Computed values

O56SiY16Zr15 (R-3m)
functional: DFT-r2SCAN
density: 5.41 g/cm³
energy above competing phases: 64 meV/atom
cohesive energy: 7.32 eV/atom

(010) Cd2GdHg surface (Cmcm)
functional: RPBE
remark: relaxed again to a volume 9% larger than its try's
adsorption energy of H by RPBE: 0.17 eV

(01-12) Co3Ru4 surface (R-3m)
functional: DFT-r2SCAN
work function: 4.56 eV

Eu5Zr3S12 (P-62m), face: (0 0 1)
functional: r2SCAN, with faces that a learned potential relaxed and DFT didn't
formation energy of a 5 nm particle, from slabs that a learned potential relaxed and DFT didn't: -2.006 eV per atom

Al36BrCo12 (Cm), spin-unpolarized
functional: DFT-r2SCAN
density: 4.18 g/cm³
cohesive energy: 4.13 eV/atom
states at Fermi level: 0.232 per eV per atom

Ge3As2Te6 (R-3m)
functional: HSE06+D3
net magnetic moment: 0.00 μB per atom

Ca2MnO6Ta (P2_1/m)
functional: DFT-r2SCAN
density: 5.82 g/cm³
energy above competing phases: 15 meV/atom
cohesive energy: 6.27 eV/atom
lab value: CaMn0.5Ta0.5O3 (alloy, orthorhombic perovskite, Pnma): density = 5.811 g/cm³ (X-ray density)

Hf4InRu5 (P4/mmm)
functional: DFT-r2SCAN
net magnetic moment: 0.00 μB per atom

Ta4Co4Si7 (I4/mmm)
functional: DFT-r2SCAN
density: 10.04 g/cm³
energy above competing phases: -5 meV/atom
cohesive energy: 6.14 eV/atom
states at Fermi level: 0.43 per eV per atom

CaMn23F48 (P1)
functional: r2SCAN+U
largest atomic moment: 4.25 μB
magnetisation: 0.06 T
lead of parallel spins over the best other order: -17 meV per magnetic atom

BHf4N3 (Pm-3m)
functional: DFT-r2SCAN
density: 13.15 g/cm³
energy above competing phases: 0 meV/atom
cohesive energy: 7.42 eV/atom
states at Fermi level: 0.26 per eV per atom

(110) thortveitite-type O7Si2Y2 surface
functional: DFT-r2SCAN
ionization potential: 6.52 eV

BaSi2O5 (Cmce)
functional: DD-r2SCANH with spin-orbit coupling
calculated band gap: 7.72 eV

(100) CGd3Hg surface (Pm-3m)
functional: DFT-r2SCAN
adsorption energy of whole NH3 in r2SCAN: -0.69 eV

(001) Cu2SnTe4Tl2 surface (Ibam)
functional: r2SCAN+rVV10
remark: perhaps lowered by a distortion
surface energy: 0.30 J/m²

GaLiO6Si2 (C2/c)
functional: DFT-r2SCAN
net magnetic moment: 0.00 μB per atom